Simulation summary

When an In atom (bonded to 6 O at 2.16 to 2.36 Å; 1.7 Å from the defect's centre; 1.0 Å into the amorphous In3GaZn2O8 from the interface) at an O vacancy with added 2 H (charge +4; at the interface) in a stack of amorphous HfO2 on an amorphous In3GaZn2O8 substrate is calculated with HSE06 hybrid DFT (remark: one small model of the interface; includes a wider rearrangement of the stack; the passivant doesn't stay bonded at the defect), the ground-state In partial charge from intrinsic atomic orbitals is 1.18 e.